Calculated properties

RPBE predicts that Bi grain-boundary diffusion in fcc Ir along the Σ5 (210)[001] symmetric tilt boundary (remark: the same calculation in r2SCAN missed its lab check) has an energy of the substitutional Bi above the most stable state of Bi there of 0.45 eV, an energy of the pair of substitutional Bi and a vacancy on Ir sites above the most stable state of Bi there of 0.00 eV and an energy of the Bi interstitial or interstitialcy above the most stable state of Bi there of 2.05 eV.
RPBE//rev-vdW-DF2 gives CH2CHCH adsorbed on Ni-terminated δ-Ni2Si(100) (axes b < a < c) precovered with 5.7 SiCl per nm² (1.05 nm² cell) (remark: the same calculation in rev-vdW-DF2 missed its lab check on clean surfaces; the layer rearranges into a higher form than its reference, and a lower one may exist) a formation energy (against CH4(g) and H2(g)) of 4.31 eV and a change in adsorption energy from the clean surface (positive if weaker) of 0.46 eV.
r²SCAN+rVV10 predicts that the etch step *Ga + *AsH2 + HF(g) → *Ga-F + AsH3(g) (HF turning AsH2 into AsH3, with its F going to Ga; once the site has reacted with 2 HF) on clean In0.5Ga0.5As(110) (1.46 nm² surface cell) (remark: the alloy is an ordered stand-in; the saddle covers only a later part of the step) has a Ga-F distance at the transition state (a bond that the reaction forms) of 1.93 Å, a As-H distance at the transition state (a bond that the reaction forms) of 1.74 Å, a F-H distance at the transition state (a bond that the reaction breaks) of 1.17 Å, a As-In distance at the transition state (a bond that the reaction breaks) of 2.65 Å, a As-Ga distance at the transition state (a bond that the reaction breaks) of 4.20 Å and a lower bound on the transition state's imaginary frequency of 200 cm-1.
r²SCAN+rVV10 on rescaled rev-vdW-DF2 geometries predicts that H diffusing outward at the Mo/Si-terminated (110) surface of MoSi2 in its tetragonal form (1.9 H/nm², most stable site at 2.15–4.3 Å depth → most stable site at depth ≤ 2.15 Å) (remark: not checked against measurements) has an overall barrier (without zero-point energy) of 0.46 eV.
PBEsol ΔSCF on r²SCAN+rVV10 geometries predicts that a Mo atom (in Cl2Mo; bonded to 2 Cl, and to 3 O of the surface) of the adsorbed product of the step O-H* + (O)2MoCl3* → (O)3MoCl2* + HCl (earlier: MoCl5 binds at O-H and loses Cl as HCl, then the grafted group loses Cl as HCl to another O-H) on amorphous SiO2 with 4.1 OH per nm² (coverage 0.69 per nm²) (remark: not checked against measurements; one small patch, and a learned potential made the glass; the surface is metastable, as it has a lower form; the product may have lower forms; about the mean of a spin-split line; functionals disagree widely; less sure for a transition metal in a compound) has a core-level Mo 3d5/2 binding-energy shift (relative to Mo bonded to 6 C in gaseous hexacarbonylmolybdenum) of 3.07 eV.
PW6B95-D3(BJ)//ωB97X-D3(BJ) predicts that the exchange reaction AlF3(g) + BBr3(g) → AlBrF2(g) + BBr2F(g) (remark: not checked against measurements) has a reaction enthalpy at 298 K of -45.4 kJ/mol.
HSE06 gives the oxygen vacancy (V_O) close to the interface of arsenic-terminated GaAs(001) with Al2O3 (2.2 Å inside the amorphous Al2O3 layer from interface 1, the top As-terminated (001) GaAs face, 4 Al neighbours bonded) (remark: one site in one model) a net spin moment (charge state 0) of 0.00 μB and a shortest distance across the vacancy, Al-Al (charge state 0) of 2.81 Å.
rev-vdW-DF2 gives the elementary step H2O* → OH* + H* on C2H5-covered Ru(0001) with 5.9 preadsorbed C2H5 per nm² (surface cell area 1.02 nm²) (remark: this method missed its lab check on clean surfaces' barriers; it binds differently on the clean surface) an energy of the transition state less that on the clean surface, both relative to the gas of 0.25 eV.
PBEsol gives (In, Li) co-doped anatase TiO2 (1 In_Ti + 1 Li_i in 16 f.u.) (energetically preferred among sampled configurations, mechanically free, P1 structure, axes a ≤ b of the anatase parent cell) (remark: not checked against measurements; functionals give different space groups; includes local shifts around the defects) a mean polar displacement of Ti along a of 0.008 Å, a mean polar displacement of Ti along b of 0.006 Å and a mean polar displacement of Ti along c of 0.001 Å.
RPBE//r²SCAN+rVV10 gives the etch step CH3Cl(g) → CH3 (on 1 O) + Cl (on 1 Ge) (CH3Cl breaking its C-Cl bond) on bare rutile GeO2(110) (1.07 nm² cell) (remark: not checked against measurements; sensitive to the slab's thickness) an adsorption energy before reaction (negative if bound) of 0.04 eV and a reaction energy (from the separated reactants to the product) of -0.45 eV.
DD-r²SCAN gives a W dopant on an Al site (W_Al) in alpha-Al2O3 (spin-polarized, total moment 2 μB at charge state +1 and 3 μB at charge state 0) (remark: a lower state was found; such values missed their lab check) a vertical emission energy if radiative (electron capture at charge +1) of 3.81 eV, a vertical photoionization energy (electron release from charge 0) of 6.13 eV, a vertical emission energy if radiative (hole capture at charge 0) of 4.02 eV and a vertical photoionization energy (hole release from charge +1) of 6.34 eV.
HSE06 on r²SCAN geometries gives an O atom (bonded to 1 In and 3 Zn; 2.79 Å from the defect) at interstitial H (charge +1; as a hydroxyl; nearest metals Zn at 2.4 Å, Zn at 2.4 Å, Zn at 2.6 Å, Zn at 2.6 Å and In at 2.6 Å) in amorphous InZnO_x (In/Zn = 1/3) (remark: such values missed their lab check; a learned potential made the glass) a quadrupole coupling C_Q of ¹⁷O of -1.80 MHz.
PBE0-D3(BJ)/SMD//B3LYP-D4 with 12 explicit outer waters predicts that the ligand-exchange equilibrium [WO(OH)3(H2O)2] + C2H4O2 ⇌ [WO(C2H3O2)(OH)2(H2O)2] + H2O in water (ligand, in any protonation state: acetate) (remark: not checked against measurements, and ωB97M-V/SMD's mean absolute error on binding constants is 2.5 log units) has a log10 of the equilibrium constant at 25 °C of 2.8.
r²SCAN+rVV10 gives oxygen vacancy near the HfO2/Si(001) interface (2.7 Å into the amorphous HfO2 from interface 1, the upper (001) face of Si against HfO2, total charge 0, reaction: the O vacancy + H2 → 2 H on its cations) (remark: one path at one site in one model; the H2 is bound to the site; a doubtful saddle; no saddle lies above both ends; not checked against measurements) a reverse barrier of 2.07 eV.
r2SCAN gives Cd diffusing by the vacancy mechanism in cubic Cu (space group Fm-3m) (on the Cu sublattice, in a pair with one Cu vacancy) a Bader charge of Cd (in the lowest state) of 0.22 e, a magnetic moment of Cd (in the lowest state) of 0 μB, a relaxation volume (in the lowest state) of 4.4 Å³ and a shortest Cd-Cu distance (in the lowest state) of 2.56 Å.
rev-vdW-DF2 predicts that CHCHCHCHCCC adsorbed on Mo(110) already carrying 10.7 O adatoms per square nanometre (surface cell area 1.12 nm²) (remark: the layer rearranges into a higher form than its reference, and a lower one may exist; the layer has a lower arrangement that the search missed) has a net Bader charge on the adsorbate of -1.52 e, a work function change on adsorption of -0.55 eV and a highest harmonic wavenumber of the adsorbate of 3085 cm-1.
RPBE on rescaled rev-vdW-DF2 geometries gives a layer of atomic N on the Co/Si-terminated CoSi(100) surface (5.1 N atoms/nm²) (remark: the same calculation in rev-vdW-DF2 missed its lab check on pure metals; the clean slab may be magnetic; metastable, as a structure with two adatoms bonded lies lower) a mean adsorption energy per N atom (N taken from gaseous NH3 minus 3/2 H2, negative if exothermic) of 1.30 eV.
LDA on r²SCAN+rVV10 geometries gives a (001)-oriented ferroelectric KNbO3 film (P4mm) sandwiched between short-circuited cobalt-terminated CoAl(001) electrodes (16-cation-plane film, NbO2-terminated at the bottom and KO-terminated at the top, CoAl (CsCl type) strained to the film in-plane lattice, sharp interfaces, single domain, polarization up, toward the top electrode) (remark: not checked against measurements; carriers spilled into the film in r2SCAN+rVV10, so barriers and fields reflect a pinned band edge, not the interface) an out-of-plane electric field in the film (negative if it opposes the polarization) of -1.7 MV/cm.
LAK on r²SCAN geometries gives a Zn atom (bonded to 4 O; 3.38 Å from the defect) at an O vacancy (charge 0; the missing O was bonded to 1 Ga and 3 Zn; nearest metals Ga at 1.4 Å, Zn at 1.6 Å, Zn at 2.2 Å, Zn at 2.3 Å and Zn at 3.2 Å) in amorphous Ga-Zn oxide (Ga:Zn = 1:2) (remark: such values missed their lab check; a learned potential made the glass) a quadrupole coupling C_Q of ⁶⁷Zn of 9.0 MHz.
HSE06 on r²SCAN geometries predicts that the 4H polytype of SiC (P6₃mc) with sulfur substituted for 6.25% of its carbon atoms (3.0×10²¹ dopants per cm³) (periodic supercell, dopant charge state q = 0, h site next to 4 Si, undoped r2SCAN cell parameters, site point group 3m, SOC not included) (remark: not checked against measurements; the structure may be peculiar to so small a cell; another form is close in energy, and other methods may prefer it; the conduction band edge is ill-defined) has a shift on doping of the lowest level into which the conduction band edge splits of -2.944 eV, a spectral weight of the lowest level into which the conduction band edge splits of 12 %, a shift on doping of the second-lowest level into which the conduction band edge splits of -0.289 eV, a spectral weight of the second-lowest level into which the conduction band edge splits of 16 %, a shift on doping of the third-lowest level into which the conduction band edge splits of -0.134 eV and a spectral weight of the third-lowest level into which the conduction band edge splits of 40 %.
PBE0-D3(BJ)/SMD//B3LYP-D4 predicts that the breaking of the Ga-N bond in a cluster model of GaN, Ga(OH)2(H2O)-NHGa(OH)2(H2O), on reaction with H2PO4⁻ in the aqueous phase (extra explicit waters: 3, etchant: 1 M, path: new group binds to the metal first) (remark: this method missed its lab check; includes the metal's uptake of water; the metal may hold too few waters; forms with a further bridge, which can be much lower, were left out) has a Gibbs energy of the first transition state relative to the separated reactants (Ga-O forms, 25 °C) of -2.3 kJ/mol.
HSE06-D3(BJ)//r²SCAN+rVV10 with a ωB97M-V cluster correction gives the etch step H(g) → H (on the site's own Ge), with the surface's Ge-Si and Ge-Cl parted, and Si-Cl formed (the first reaction of H• near the Ge-Si back bond of (*Si)GeCl3; once the site has reacted with 2 Cl2) on Cl-terminated Si0.5Ge0.5(100)-(2×1) surface with one Cl per dimer atom (initial Ge site coordination: 3 Cl at 2.17/2.17/2.17 Å + 1 Si at 2.52 Å, A_cell = 1.22 nm²) (remark: r2SCAN+rVV10 missed its lab check on barriers; another bond may react more easily; includes the strain of a crowded layer; one random arrangement of the alloy; semilocal DFT tends to lower or remove radicals' barriers; the path was followed in a higher electronic state) an activation barrier (from the adsorbed state) of 0.42 eV, a transition-state energy (relative to the separated reactants) of 0.46 eV and an overall barrier (largest rise from any state to a later one) of 0.46 eV.
DD-PBE0 on HSE06 geometries gives a Pd dopant on a Zn site (Pd_Zn) in ZnO (spin-3/2 defect with charge +1 in a roughly C_3v configuration) a net spin on all the O atoms of 1.27 electrons, a net spin on all the Pd atoms of 1.69 electrons and a net spin on all the Zn atoms of 0.05 electrons.
r²SCAN+rVV10 predicts that the band of the Ga-O stretch of O bonded to two Ga and In (one mode per cell) at the reacting site before the step O-GaMe2* + H2O → O-GaMe(OH)* + CH4 (earlier: GaMe3 binds at O-H and loses Me as CH4) on amorphous InGaZnO4 with 6.9 OH per nm² (1.2 nm² cell) (remark: such values missed their lab check in r2SCAN+rVV10; one small patch, and a learned potential made the glass) has a harmonic wavenumber of 563 cm-1 and a harmonic wavenumber with D in place of H of 564 cm-1.